Calculated properties

optB88-vdW predicts that CoPb2O2Cl2 (I4/mmm) (remark: doubtful: it includes the strain energy of another functional's geometry) has a formation energy of -1.27 eV per atom.
DFT (LDA) gives MnCo5Ga2 (I4/mmm) (remark: doubtful: it includes the strain energy of another functional's geometry) a formation energy of -0.09 eV per atom.
DFT (LDA) gives PtAuPb2 (P-3m1) (remark: doubtful: it includes the strain energy of another functional's geometry) a formation energy of -0.12 eV per atom.
DFT (r2SCAN) predicts that intermetallic Sc6CuAuAl4 (I4/mmm) has a formation energy of -0.52 eV per atom.
PET-OMAD-S (machine-learned potential) predicts that Y3ZrRh4 (P4/mmm) has a formation energy of -0.82 eV per atom.
DFT (r2SCAN) gives AlSiSb (P-3m1) a formation energy of 0.05 eV per atom.
hybrid DFT (HSE06) predicts that intermetallic MnCoAl (I4mm) (remark: doubtful) has a formation energy of -0.38 eV per atom.
hybrid DFT (HSE06) gives the bismuth scandium oxide BiSc3O6 (R-3) a formation energy of -2.98 eV per atom.
DFT (r2SCAN) predicts that Sn2Hg2SeTe3 (I4/mmm) has a formation energy of -0.18 eV per atom.
SevenNet-0+D3(BJ) (machine-learned potential) gives the mercury gallium oxide Hg3Ga2O6 (R-3c) a formation energy of -0.85 eV per atom.
OFR2 predicts that the calcium tantalum zirconium oxide Ca2TaZrO6 (R3) has a formation energy of -3.14 eV per atom.
DFT-PBEsol gives the zirconium tungsten titanium carbide Zr2WTi2C5 (R3m) a formation energy of -0.71 eV per atom.